Simulation summary

Task: estimate the ωB97X-D3(BJ) result for gaseous PMe2(iPr)⁺ (doublet, cation of: isopropyldimethylphosphine).
Answer: Hirshfeld atomic charge of P 0.46 e, Hirshfeld charge on each CH3 ligand 0.16 e, Hirshfeld partial charge of the i-Pr group 0.23 e, spin population (Hirshfeld) of the phosphorus atom 0.72, Hirshfeld spin population ρ$_{spin}$ of each coordinated methyl group 0.09 and Hirshfeld spin population on the isopropyl ligand 0.10

Q: What does PBE0-D3(BJ)//ωB97X-D3(BJ) give for gaseous dmamp (name: 1-dimethylamino-2-methyl-2-propoxyl radical) (remark: this method's mean absolute error is over its lab check's limit)?
A: The adiabatic electron affinity is 1.74 eV.

Q: What does one-shot HSE06 on r2SCAN+rVV10 orbitals and geometries give for a free-standing (001) slab of tetragonal (P42/nmc) Hf$_{0.5}$Zr$_{0.5}$O$_2$ with 6 cation layers (indexed on a 3.6 × 3.6 × 5.2 Å cell, Hf and Zr in alternate planes, with 2 HF taken up on each face per 26 Å² cell) (remark: not checked against measurements)?
A: The E(parent bulk) − E(monoclinic P21/c bulk) is 125.5 meV per cation.

Task: estimate the optB88-vdW//rev-vdW-DF2 result for the reaction CHCC* → CH* + C2* on Mo/Si-terminated tetragonal MoSi2(110) (remark: the same calculation in rev-vdW-DF2 missed its lab check; the saddle has no imaginary mode on a rigid slab; a much lower path may exist).
Answer: forward barrier E$_a$,fwd, referenced to the adsorbed reactant 1.42 eV

Task: estimate the LAK + defect scattering theory result for P$_{\mathrm{Ni}}$ in Ni$_2$Si (Pnma) (the 4c Ni site whose nearest neighbor is Si at 2.29 Å) (remark: not checked against measurements).
Answer: Tr(Δρ$_0$)/(3c) (c → 0) 31.5 μΩ cm per at.%

Task: estimate the ωB97X-D3(BJ) result for gaseous InMeI2 (name: diiodo(methyl)indium).
Answer: internuclear separation R(In–C) 2.126 Å, indium–iodine distance (centre to ligand) 2.616 Å, θ(C–In–I) 123 degrees and I–In–I valence angle 114 degrees

Task: estimate the HSE06-D3//r2SCAN+rVV10 result for Co(CO)3(NO) adsorbed on α-cristobalite SiO2(101) with 2.4 OSiMe3 and 2.4 OH per nm² (coverage 0.61 per nm², intact) (remark: not checked against measurements; one of several forms of this termination).
Answer: adsorption energy (negative if bound) -0.52 eV

Q: What does ωB97X-D3(BJ) give for the oxidative addition [Rh(Me-amd)(CO)] + H$_2$O → [RhH(Me-amd)(OH)(CO)] in the gas phase (Me-amd: N,N'-dimethylacetamidinate)?
A: The entropy of reaction at 298 K and 1 bar is -151.8 J/(mol K) and the zero-point energy difference (products minus reactants) is 2.8 kJ mol⁻¹.

Q: What does optB88-vdW//rev-vdW-DF2 give for Mo((CH3)3CNH)(NH3) adsorbed on Mo/N-terminated β-Mo2N(001) (remark: the same calculation in rev-vdW-DF2 missed its lab check)?
A: The formation energy referenced to solid Mo and gas-phase CH$_4$, NH$_3$ and H$_2$ is 1.38 eV.

Q: What does ωB97M-V//ωB97X-D3(BJ) give for the dissociation of gaseous Sc(SH)$_3$⁻ into Sc(SH)$_2$⁻ and SH (remark: not checked against measurements)?
A: The dissociation energy at 0 K is 4.00 eV.

Task: estimate the transition-state theory on optB88-vdW//r2SCAN+rVV10 result for the reaction Ru(EtCp)(dmpd) → C14H19Ru* + H* (by C-H scission; Ru(EtCp)(dmpd) = (2,4-dimethylpentadienyl)(ethylcyclopentadienyl)ruthenium) at a full inhibitor layer of pyridine (bound by pyridine → pyridine*; 2.5 per nm²), less one molecule per cell, on bare (0001) face of ruthenium (1.57 nm² cell, gas at 10 Pa) (remark: not checked against measurements; an unconfirmed saddle; assumes that the H is carried off; with estimated vibrations).
Answer: log10(net TOF / s⁻¹) at 150 °C, without competing reactions 4.2, log10(net TOF / s⁻¹) at 250 °C, without competing reactions 4.1 and log10(net TOF / s⁻¹) at 350 °C, without competing reactions 4.1

Task: estimate the r2SCAN molecular dynamics result for the recoil ejection of SiF from the surface of (2×1)-reconstructed silicon (100) surface with one fluorine atom bonded to each dimer atom (kick 25° from the outward normal at a random open azimuth to the group SiF as a whole, which has 3 Si-Si bonds to the surface and whose Si lies 1.51 Å below the highest atom, 1.18 nm² cell at 0 K, one trajectory after a recoil of 8.762 eV).
Answer: increase in potential energy at t = 125.2 fs 6.59 eV, increase in potential energy at t = 159.79 fs 6.63 eV and increase in potential energy at t = 199.02 fs 6.54 eV

Task: estimate the optB88-vdW//rev-vdW-DF2 result for atomic Cl adlayer on W(110) (1.14 nm² cell) (remark: lies above a mixture of thinner and denser layers in rev-vdW-DF2).
Answer: adsorbate formation energy averaged over the layer, 11.4 nm⁻², with the chemical potential set by Cl$_2$(g) -2.21 eV

Task: estimate the r2SCAN+rVV10 result for the reaction C=C + HF → C(F)-CH of one molecule with one C=C bond in hydrogenated amorphous carbon (a-C:H, 36 at.% H, C$_{96}$H$_{54}$ cell) (at one 1.34 Å bond picked for a low transition state, with the attacked C bonded to 3 C, and the double bond's other C to 1 H and 2 C at angles of 116° and 128° to the bond, in the product) (remark: the glass is a bond-switching model).
Answer: distance from the attacked C to the double bond's other C 1.54 Å, d(C–F) between the attacked atom and the F from the molecule 1.47 Å, distance between the attacking molecule's fluorine and the transferring hydrogen 2.11 Å and distance from the double bond's other C to the transferred H 1.09 Å

Task: estimate the r²SCAN result for H interstitial in amorphous In-Ga-Zn-O (In:Ga:Zn = 1:3:2) (charge -1, as a hydroxyl whose O is bonded to Ga at 2.05 Å, Zn at 2.11 Å, In at 2.34 Å, with the next O 1.94 Å from H) (remark: a learned potential made the glass; this method's wavenumbers just missed their lab check).
Answer: harmonic vibrational frequency of the O-H stretch 3388 cm^-1, interatomic distance of the O–H bond 0.983 Å and Bader charge of H 0.60 e

Task: estimate the r2SCAN+rVV10 result for Fe single atom on suspended monolayer h-BN containing a four-atom vacancy cluster (N + 3 nearest neighbours) (remark: not checked against measurements; leaving the opening costs more).
Answer: out-of-plane migration barrier through the layer from the landing site 0.06 eV